Simulation summary

Formula  Symmetry  Case  Method  Remark  Result
CaGeSeO6  P312, trigonal  -  r²SCAN  -  one-dimensional r.m.s. amplitude of vibration of calcium atoms at 0 K 0.048 Å; one-dimensional r.m.s. amplitude of vibration of germanium atoms at 0 K 0.034 Å; one-dimensional r.m.s. amplitude of vibration of selenium atoms at 0 K 0.032 Å; one-dimensional r.m.s. amplitude of vibration of oxygen atoms at 0 K 0.052 Å
Sc2OSe2  C2/m, monoclinic  -  HSE06 with spin–orbit coupling  -  undoped Seebeck coefficient at 900 K in the density-of-states scattering model 345 μV K⁻¹
Sr2ScAlS5  Cmc21  -  r²SCAN  without LO-TO splitting  highest optical phonon frequency at Γ 519 cm^-1
Ba3NbAs3O  Pnma  at 600 K  r2SCAN+rVV10  -  a-axis κph within one 100 nm crystallite 1.2 W/(m·K); b-axis lattice thermal conductivity of a single 100 nm grain 0.97 W/(m·K); κL along c in a single 100 nm grain 0.56 W/(m·K)